Simulation summary

cubic CuTi2S4 was studied in r2SCAN, where its magnetization M equals 0.11 Bohr magnetons per atom. Within r2SCAN, SrCaCu in Pnma is found to have a magnetization M of 0.00 Bohr magnetons per atom. CaMn2O4 in C2221 was studied in r²SCAN+U+rVV10, where its magnetization M equals 0.00 Bohr magnetons per atom. LaHgTl in P63mc was studied in PBE, where its magnetization M equals 0.00 Bohr magnetons per atom. Within rev-vdW-DF2, Zr2CuH2 in I4/mmm is found to have a magnetization M of 0.00 Bohr magnetons per atom. V5B3C in Cmcm was studied in r2SCAN, where its magnetization M equals 0.00 Bohr magnetons per atom. CuAu-ordered In0.5Ga0.5Sb was studied in r2SCAN, where its magnetization M equals 0.00 Bohr magnetons per atom. CoAl(BO3)2 in R-3 was studied in PBE, where its magnetization M equals 0.00 Bohr magnetons per atom. FeTiS2 in P-3m1 was studied in r²SCAN+rVV10, where its magnetization M equals 0.56 Bohr magnetons per atom. Hf5CuSn3 in P63/mcm was studied in PBEsol, where its magnetization M equals 0.00 Bohr magnetons per atom. Co4Sb5As3 in P1 was studied in r2SCAN, where its magnetization M equals 0.00 Bohr magnetons per atom. NiCrAc2O6 in I4/mmm was studied in r²SCAN+U, where its magnetization M equals 0.40 Bohr magnetons per atom. Within r²SCAN+rVV10, NaCrI3 in Pnma is found to have a magnetization M of 0.80 Bohr magnetons per atom. Within r2SCAN, Rb2FeCrS4 in Fddd (remark: the magnetic order is undecided) is found to have a magnetization M of 0.00 Bohr magnetons per atom. BiTaO4 in Pnna was studied in r2SCAN, where its magnetization M equals 0.00 Bohr magnetons per atom. Within r²SCAN+rVV10, Pb2InIBr4 in I4/mcm is found to have a magnetization M of 0.00 Bohr magnetons per atom. Within r²SCAN+rVV10, Cs3HgCd2P3 in Pmmn is found to have a magnetization M of 0.00 Bohr magnetons per atom. Within r²SCAN+rVV10, Li8PaO6 in R-3 (remark: the magnetic order is undecided) is found to have a magnetization M of 0.00 Bohr magnetons per atom. Within r2SCAN, Ni12P5 in I4/m is found to have a magnetization M of 0.00 Bohr magnetons per atom. MnPS4 in P-1 was studied in r²SCAN+rVV10, where its magnetization M equals 0.00 Bohr magnetons per atom. NaGeH3 in P213 was studied in r2SCAN, where its magnetization M equals 0.00 Bohr magnetons per atom. Within r²SCAN+U, AgFeF4 in Cmcm is found to have a magnetization M of 0.00 Bohr magnetons per atom. MnFeSiO4 in Ima2 was studied in r²SCAN+U, where its magnetization M equals 0.00 Bohr magnetons per atom. Within r²SCAN+rVV10, Tl3BO3 in P63/m is found to have a magnetization M of 0.00 Bohr magnetons per atom. Np2Se4S in P21/m was studied in r2SCAN (remark: the magnetic order is undecided), where its magnetization M equals 1.01 Bohr magnetons per atom. Within r²SCAN+U, MgFe2O4 in Fd-3m is found to have a magnetization M of 0.00 Bohr magnetons per atom. As measured, it has a saturation moment per atom of 0.157 μB (spinel, extrapolated to 0 K). Eu2CuAlSn2 in P3m1 was studied in r²SCAN+rVV10, where its magnetization M equals 2.34 Bohr magnetons per atom. Within r²SCAN+U, Cs3Mo2Br9 in R3m is found to have a magnetization M of 0.00 Bohr magnetons per atom. SnTaS2 in P63/mmc was studied in PBE, where its magnetization M equals 0.00 Bohr magnetons per atom. Cs4BaCl6 in R-3c was studied in r²SCAN+rVV10, where its magnetization M equals 0.00 Bohr magnetons per atom. EuSc2Ge2 in I4/mmm was studied in PBE, where its magnetization M equals 1.35 Bohr magnetons per atom. Within PBE, KHS in R3m is found to have a magnetization M of 0.00 Bohr magnetons per atom.